First-principles data

At the r2SCAN+U+rVV10 level, CsHg2MnI8 (P-1, #2) shows an abs(C_Q) for Hg of 209 MHz, a Hg NQR frequency ν_NQR (highest line) of 115 MHz and a (V_xx − V_yy)/V_zz at the Mn site of 0.41.
According to DFT-r2SCAN, Mg2Ir (I4/mcm, #140) has an abs(C_Q) for Ir of 921 MHz and an Ir NQR frequency ν_NQR (highest line) of 460 MHz.
At the DFT-r2SCAN level, Na2Li3IrO6 (C2/m, #12) shows an abs(C_Q) for Ir of 183 MHz and an Ir NQR frequency ν_NQR (highest line) of 91.7 MHz.
At the DFT-r2SCAN level, Sr3PdIn (C2/m, #12) shows an abs(C_Q) for In of 213 MHz and an In NQR frequency ν_NQR (highest line) of 34.8 MHz.
According to r2SCAN+rVV10, CsHg2AuBr8 (P-1) has an abs(C_Q) for Hg of 423 MHz, a Hg NQR frequency ν_NQR (highest line) of 211 MHz, an electric field gradient V_zz at Au of -5.74 ×10²¹ V/m², a (V_xx − V_yy)/V_zz at the Au site of 0.22, an abs(C_Q) for Au of 75.9 MHz and an Au NQR frequency ν_NQR (highest line) of 38.3 MHz.
According to DFT-r2SCAN, Y3Rh2IrSn3 (P-62m) has an abs(C_Q) for Ir of 136 MHz and an Ir NQR frequency ν_NQR (highest line) of 68.1 MHz.
At the r2SCAN+rVV10 level, BaAuSb (P63/mmc, #194) shows an abs(C_Q) for Au of 566 MHz and an Au NQR frequency ν_NQR (highest line) of 283 MHz.
According to DFT-r2SCAN, NiIrGe2 (Pmc21, #26) has an abs(C_Q) for Ir of 267 MHz and an Ir NQR frequency ν_NQR (highest line) of 147 MHz.
At the DFT-r2SCAN level, La3Mg3Pt2Au (P-62m, #189) shows an abs(C_Q) for Au of 78.0 MHz and an Au NQR frequency ν_NQR (highest line) of 39.0 MHz.
According to DFT-r2SCAN, Mg2IrAg (P4/mmm) has an abs(C_Q) for Ir of 311 MHz and an Ir NQR frequency ν_NQR (highest line) of 155 MHz.
At the DFT-r2SCAN level, CoAuAl2 (P4/mmm, #123) shows an abs(C_Q) for Au of 161 MHz and an Au NQR frequency ν_NQR (highest line) of 80.5 MHz.
At the r2SCAN+rVV10 level, K2HgZn2Br6 (P-1) shows an abs(C_Q) for Hg of 69.0 MHz and a Hg NQR frequency ν_NQR (highest line) of 38.1 MHz.
According to DFT-r2SCAN, Ta3Nb2Au (P4/mmm, #123) has an abs(C_Q) for Au of 227 MHz and an Au NQR frequency ν_NQR (highest line) of 114 MHz.
At the DFT-r2SCAN level, Sr3Sc2IrO9 (P-3m1, #164) shows an abs(C_Q) for Ir of 15.6 MHz and an Ir NQR frequency ν_NQR (highest line) of 8.54 MHz.
According to DFT-r2SCAN, Cu3Au (P63/mmc, #194) has an abs(C_Q) for Au of 50.1 MHz and an Au NQR frequency ν_NQR (highest line) of 25.1 MHz.
At the DFT-r2SCAN level, Ti2AuC (R-3m) shows an abs(C_Q) for Au of 384 MHz and an Au NQR frequency ν_NQR (highest line) of 192 MHz.
According to r2SCAN+rVV10, NaAu(CN3S2)2·3H2O (P-1, #2) has an abs(C_Q) for Au of 686 MHz and an Au NQR frequency ν_NQR (highest line) of 347 MHz.
At the DFT-r2SCAN level, Sr2Ir2Al (Immm, #71) shows an abs(C_Q) for Ir of 611 MHz and an Ir NQR frequency ν_NQR (highest line) of 309 MHz.
According to DFT-r2SCAN, Y2NiIrSi4 (Amm2) has an abs(C_Q) for Ir of 64.2 MHz and an Ir NQR frequency ν_NQR (highest line) of 34.5 MHz.
At the DFT-r2SCAN level, Zr3RhPdAuZn3 (P-6) shows an abs(C_Q) for Au of 247 MHz, an Au NQR frequency ν_NQR (highest line) of 123 MHz and an electric field gradient V_zz at Zn of 2.56 ×10²¹ V/m².
At the DFT-r2SCAN level, Tl2PbOsO6 (R-3, #148) shows an abs(C_Q) for Os of 31.8 MHz and an Os NQR frequency ν_NQR (highest line) of 15.9 MHz.
At the DFT-r2SCAN level, Sc2IrAl3 (P63/mmc, #194) shows an abs(C_Q) for Ir of 61.8 MHz and an Ir NQR frequency ν_NQR (highest line) of 30.9 MHz.
At the r2SCAN+rVV10 level, Rb2HgSnTe4 (I-42m, #121) shows an abs(C_Q) for Hg of 53.9 MHz and a Hg NQR frequency ν_NQR (highest line) of 26.9 MHz.
According to DFT-r2SCAN, potarite (PdHg) (P4/mmm) has an abs(C_Q) for Hg of 91.4 MHz and a Hg NQR frequency ν_NQR (highest line) of 45.7 MHz.